Computed values

Nd₂FeCrO₆ (#123) by PBEsol => mean density of states in a window of roughly ±0.2 eV centred on E_F 1.718 states/eV per atom, electron spin polarization in an energy window around E_F 78.41 %, largest single-site spin moment (m_max) 3.042 Bohr magnetons